| compound | case | method | result |
|---|---|---|---|
| low-cristobalite SiO₂(101) with 4.9 single silanol groups per square nanometre | reaction O-Zr(NEtMe)3* + H2O → O-Zr(NEtMe)2(OH)* + HNEtMe (co-reactant's ligand exchange; following O-H* + Zr(NEtMe)4 → O-Zr(NEtMe)3* + HNEtMe; the grafted Zr is bonded to one O and one OH of the surface), in-plane supercell area 1.63 nm² | r²SCAN+rVV10 | formed Zr-O bond length in the final state (FS) 2.03 Å; formed H-O bond length in the final state (FS) 1.00 Å |
| hydroxylated m-ZrO₂(1̄11) with 4.5 × 10¹⁴ bridging OH/cm² | reaction OH* + EtOH → OEt* + H2O (EtOH = ethanol), in-plane cell area 1.33 nm² | r²SCAN+rVV10 | final-state (FS) bond length of the new Zr–O bond 2.00 Å |